Eu2O2Cl [P-3m1] by DFT (r2SCAN) => μ_0M_s 1.59 T, Fermi-level spin polarization 100 %
trigonal BiZnF₆ [P-31c] by DFT (r2SCAN) => product of resistivity and electron mean free path along the least favourable axis 42.7 ×10⁻¹⁶ Ω m², spin polarization of the current -9 %
rhombohedral Y₂Ag₂Zn₁₅ [R-3m] by DFT (r2SCAN) => smallest zinc–zinc separation d_min 2.53 Å, shortest Ag–Zn bond length 2.70 Å, shortest Y–Ag bond length 3.06 Å
orthorhombic Hf₂Ir₂Al [Immm] by DFT (r2SCAN) => density of states at the Fermi level 0.60 per eV per atom
orthorhombic LiCaPaS₄ [Imma] by r²SCAN+rVV10 => calculated band gap Eg 1.87 eV
monoclinic Nb₁₅MoO₄₀F [C2] by DFT (r2SCAN) => occupation n_4d per Nb atom 2.5, centre of gravity of the occupied Nb 4d states with respect to the top of the valence band -3.77 eV, occupation n_4d per Mo atom 3.4, centre of gravity of the occupied Mo 4d states with respect to the top of the valence band -4.14 eV, occupation n_2p per O atom 4.8, centre of gravity of the occupied O 2p states with respect to the top of the valence band -2.45 eV
tetragonal NiSn₂Te₂F₂ [P-4m2] by DFT (r2SCAN) => occupation n_3d per Ni atom 8.9, centroid of the occupied Ni 3d PDOS (EF = 0) -1.66 eV, occupation n_5s per Sn atom 1.9, centroid of the occupied Sn 5s PDOS (EF = 0) -5.92 eV, occupation n_5p per Sn atom 1.3, centroid of the occupied Sn 5p PDOS (EF = 0) -4.52 eV
orthorhombic FrH₂Cl [Pmmn] by r²SCAN+rVV10 shifted to the HSE06 gap => a-axis refractive index at 589 nm 1.65, RI at 589 nm (along b) 1.62, refractive index along the c axis at 589 nm 1.63